Calculated properties

Q: What does DFT-r2SCAN give for ZnAgSr2 [Amm2, #38]?
A: The avg. Bader vol. (Sr) is 24.3 Å3, the avg. Bader vol. (Ag) is 40.7 Å3 and the avg. Bader vol. (Zn) is 37.0 Å3.

Task: estimate the DFT-r2SCAN result for AuPd2Mg2 [Cmc21, #36].
Answer: avg. Bader vol. (Mg) 5.6 Å3, avg. Bader vol. (Pd) 22.5 Å3 and avg. Bader vol. (Au) 25.1 Å3

Q: What does DFT-r2SCAN give for CmMo2O7F [P2/c]?
A: The average Bader volume of Cm is 17.1 Å3, the avg. Bader vol. (Mo) is 9.7 Å3, the avg. Bader vol. (O) is 15.8 Å3 and the avg. Bader vol. (F) is 17.8 Å3.

Task: estimate the DFT-r2SCAN result for Zn2Fe6C [P4/mmm, #123].
Answer: avg. Bader vol. (Fe) 11.4 Å3, avg. Bader vol. (Zn) 12.8 Å3 and avg. Bader vol. (C) 9.0 Å3

Task: estimate the DFT-r2SCAN result for RuMnSc [Imma, #74].
Answer: avg. Bader vol. (Sc) 11.2 Å3, avg. Bader vol. (Mn) 15.1 Å3 and avg. Bader vol. (Ru) 22.2 Å3

Task: estimate the r²SCAN+rVV10 result for Ag2PSe5 [P1].
Answer: avg. Bader vol. (Ag) 20.9 Å3, avg. Bader vol. (P) 18.4 Å3 and avg. Bader vol. (Se) 27.2 Å3

Task: estimate the r²SCAN+rVV10 result for La7NBr12 [R-3].
Answer: avg. Bader vol. (La) 23.7 Å3, avg. Bader vol. (N) 17.3 Å3 and avg. Bader vol. (Br) 37.5 Å3

Task: estimate the DFT-r2SCAN result for Ca8Si11 [Imm2, #44].
Answer: avg. Bader vol. (Ca) 14.6 Å3 and avg. Bader vol. (Si) 28.0 Å3